Compound; Space group; System; Theory; Result
HfZrO4; Pc; Si on Hf's site next to W on Hf's site, polar orthorhombic phase, Hf and Zr in alternate (001) planes, charge -1, spin 3/2, about C1 symmetry, nucleus: O with 2 Zr at 2.00 to 2.14 Å and 1 W at 2.06 Å, 2.06 Å from the atom with the most spin; hybrid DFT (HSE06); "¹⁷O A_iso -3.47 MHz; ¹⁷O anisotropic hfi parameter (A∥ − a)/2 1.88 MHz; site spin magnetisation (Voronoi-cell integration) 0.102 electrons; spin-up minus spin-down s occupation in the atom's PAW sphere 0.001 electrons; atomic p spin population ρp (PAW sphere) 0.018 electrons"
monoclinic ZrO2; P2_1/c; F–Hf defect pair (F_{O}–Hf_{Zr}), charge 0, spin 1/2, on the O site with 3 Zr at a mean 2.09 Å, about C1 symmetry, nucleus: O with 4 Zr at 2.16 to 2.26 Å, 4.0 Å from the atom with the most spin; hybrid DFT (HSE06); "¹⁷O A_iso -0.66 MHz; ¹⁷O anisotropic hfi parameter (A∥ − a)/2 -2.44 MHz; nuclear quadrupole coupling constant of ¹⁷O -0.61 MHz; η 0.42; site spin magnetisation (Voronoi-cell integration) 0.026 electrons; atomic p spin population ρp (PAW sphere) 0.008 electrons"